Simulation summary

Within r2SCAN with semicore states, an O atom (bonded to 2 In and 2 Zn at 1.99 to 2.19 Å) in amorphous InGaZnO4 of low density (5.24 g/cm³) (defect-free, quenched sample 6) (remark: such values missed their lab check; a learned potential made the glass) is found to have a quadrupole coupling C_Q of ¹⁷O of -1.44 MHz.